The reaction Ga-O + NH3 → Ga-NH2 + H-O of one molecule with one Ga-O bond in a-InGaZnO4 (scission of one typical 1.84 Å bond, first shell of attacked Ga: 4 O, of departing O: 2 Ga + 1 Zn, O-centered angles involving this bond 115° and 122°) was studied in r²SCAN+rVV10 (remark: a learned potential made the glass; other bonds change too; includes a lasting rearrangement of the glass), where its ZPE correction to the energy of the reactant complex (relative to the isolated molecule and pristine glass) equals 0.16 eV.